Simulation summary

According to PBEsol, the neutral Al vacancy (site 2 of 2) in ordered In₁.₅Al₁.₅BN₄ (space group Cmm2) (32-site supercell, all Δμ = 0 relative to the elemental phases) has a defect formation energy of 7.59 eV.
According to r2SCAN, a neutral Hg vacancy (next to 1 S, 1 Se and 2 Te) in Hg4SSe2Te (space group P1) (32-atom cell, from the pure elements) has a defect formation energy of 1.76 eV.
According to TM, the neutral Ag vacancy (site 2 of 2) in silver gallium tin selenide (Ag₂GaSnSe₄) (space group I4̄) (40-site supercell, all Δμ = 0 relative to the elemental phases) (remark: doubtful: it includes the strain energy of another functional's geometry) has a defect formation energy of -0.71 eV.
According to r2SCAN, a neutral O vacancy (site 1 of 2) in Ba3Sc2Cu2O5S2 (space group I4/mmm) (28-atom cell, from the pure elements) has a defect formation energy of 6.77 eV.
According to PET-MAD-S 1.6 (machine-learned potential), a neutral Ag-on-Zn antisite in Pd9AgZn2 (space group P4/mmm) (48-atom cell, from the pure elements) has a defect formation energy of 1.46 eV.
At the PET-OMat-S (machine-learned potential) level, the neutral N interstitial in intermetallic Mg₂Ir₃Zn₃ (space group Amm2) (24-site supercell, all Δμ = 0 relative to the elemental phases) shows a defect formation energy of 0.68 eV.
According to PET-OMat-S (machine-learned potential), the neutral Si vacancy (site 1 of 3) in lanthanum platinum gallium silicide (La₂Pt₃GaSi₄) (space group P4̄m2) (30-site supercell, all Δμ = 0 relative to the elemental phases) has a defect formation energy of 1.70 eV.
According to r2SCAN, neutral Rh on the Sc site in intermetallic ScRhNiZn (space group F4̄3m) (32-site supercell, all Δμ = 0 relative to the elemental phases) has a defect formation energy of 2.15 eV.
According to PET-OMat-S (machine-learned potential), a neutral V vacancy in VCu5Al2 (space group Pmmm) (32-atom cell, from the pure elements) has a defect formation energy of 0.27 eV.
At the LDA level, a neutral As vacancy (next to 2 Al and 2 In) in InAl3P2As2 (space group Amm2) (32-atom cell, from the pure elements) (remark: doubtful: it includes the strain energy of another functional's geometry) shows a defect formation energy of 2.75 eV.
According to r2SCAN+SOC, the neutral Cu interstitial in thallium indium iodide (TlIn₄I₅) (space group Immm) (30-site supercell, all Δμ = 0 relative to the elemental phases) (remark: doubtful: it includes the strain energy of another functional's geometry) has a defect formation energy of 2.14 eV.
At the r2SCAN level, the neutral Pt vacancy (next to 8 Pt and 4 Ti) in intermetallic TiPt₆Ga (space group P4/mmm) (32-site supercell, all Δμ = 0 relative to the elemental phases) (remark: doubtful) shows a defect formation energy of 1.78 eV.
At the r2SCAN+SOC level, a neutral Ir vacancy (site 2 of 3) in La2Ir4GaSi3 (space group P-4m2) (30-atom cell, from the pure elements) (remark: doubtful: it includes the strain energy of another functional's geometry) shows a defect formation energy of 2.49 eV.
At the PET-OMat-S (machine-learned potential) level, the neutral Te vacancy (next to 2 Mg, 3 Pb and 1 Sn) in magnesium lead tin telluride (MgPb₃Sn₂Te₆) (space group P1̄) (36-site supercell, all Δμ = 0 relative to the elemental phases) shows a defect formation energy of 2.00 eV.
According to r2SCAN, neutral Hg on the Zn site (site 1 of 5) in mercury zinc selenide (HgZn₅Se₆) (space group P1) (24-site supercell, all Δμ = 0 relative to the elemental phases) has a defect formation energy of 1.30 eV.
According to WC, a neutral Ta vacancy in Ta2RuSi2 (space group C2/m) (30-atom cell, from the pure elements) (remark: doubtful: it includes the strain energy of another functional's geometry) has a defect formation energy of 2.87 eV.
According to r2SCAN, a neutral Al-on-Zr antisite (14-fold site) in Zr6FeAl2 (space group P-62m) (27-atom cell, from the pure elements) (remark: doubtful: it includes the strain energy of another functional's geometry) has a defect formation energy of -0.50 eV.
According to PBEsol, a neutral Pt vacancy (14-fold site) in Pt3NiAl4 (space group P4/mmm) (32-atom cell, from the pure elements) has a defect formation energy of 1.22 eV.
According to MACE-MPA-0 (machine-learned potential), the neutral S vacancy (next to 1 La, 2 Na and 3 Sr) in sodium strontium lanthanum sulfide (NaSr₂LaS₄) (space group P2/m) (32-site supercell, all Δμ = 0 relative to the elemental phases) has a defect formation energy of 3.88 eV.
At the PBEsol level, neutral Rh on the Al site in intermetallic RhCoAl₂ (space group Fm3̄m) (32-site supercell, all Δμ = 0 relative to the elemental phases) shows a defect formation energy of 2.52 eV.
According to HSE06, the neutral Zn vacancy (6-fold site) in ordered Mg₀.₅Zn₁.₅SnO₄ (space group Imm2) (28-site supercell, all Δμ = 0 relative to the elemental phases) (remark: doubtful: it includes the strain energy of another functional's geometry) has a defect formation energy of 6.68 eV.
At the LDA level, a neutral O interstitial in ordered Ge₀.₅Si₀.₅O₂ (space group P4̄2₁m) (24-site supercell, all Δμ = 0 relative to the elemental phases) (remark: doubtful: it includes the strain energy of another functional's geometry) shows a defect formation energy of 3.69 eV.
According to PBEsol, the neutral Hf vacancy in intermetallic HfNi₄Al₃ (space group P4/mmm) (32-site supercell, all Δμ = 0 relative to the elemental phases) has a defect formation energy of 2.92 eV.
At the HSE06 level, the neutral Au vacancy in intermetallic SrPd₃Au₂ (space group P6/mmm) (36-site supercell, all Δμ = 0 relative to the elemental phases) (remark: doubtful: it includes the strain energy of another functional's geometry) shows a defect formation energy of 1.27 eV.
According to GAM, neutral Te on the Ga site in Ga₂BaSe₂Te₂ (space group Cccm) (42-site supercell, all Δμ = 0 relative to the elemental phases) (remark: doubtful: it includes the strain energy of another functional's geometry) has a defect formation energy of 3.03 eV.
According to r2SCAN+D3(BJ)-ATM, neutral Hf on the Pt site in intermetallic HfPtPd₂ (space group P4/mmm) (32-site supercell, all Δμ = 0 relative to the elemental phases) has a defect formation energy of 2.93 eV.
According to LDA, the neutral Ga vacancy (site 2 of 5) in AlGa₅N₅As (space group P3m1) (48-site supercell, all Δμ = 0 relative to the elemental phases) (remark: doubtful: it includes the strain energy of another functional's geometry) has a defect formation energy of 3.50 eV.
At the PET-OMat-S (machine-learned potential) level, neutral Al on the Cr site in intermetallic V₃Cr₂Al₂ (space group R3̄m) (28-site supercell, all Δμ = 0 relative to the elemental phases) shows a defect formation energy of -0.20 eV.
According to PET-OMat-S (machine-learned potential), the neutral La vacancy in intermetallic LaNi₂Al₃ (space group P6/mmm) (36-site supercell, all Δμ = 0 relative to the elemental phases) has a defect formation energy of 4.30 eV.
According to PBEsol, the neutral Ag vacancy in AgYSeTe (space group Cmm2) (32-site supercell, all Δμ = 0 relative to the elemental phases) has a defect formation energy of 0.77 eV.
At the r2SCAN+D4 level, a neutral Te-on-Hg antisite in CsRbHgTe (space group F-43m) (32-atom cell, from the pure elements) (remark: doubtful: it includes the strain energy of another functional's geometry) shows a defect formation energy of 0.81 eV.
According to PBEsol, the neutral O vacancy (site 1 of 6) in niobium vanadium oxide (NbVO₅) (space group C2) (28-site supercell, all Δμ = 0 relative to the elemental phases) has a defect formation energy of 5.22 eV.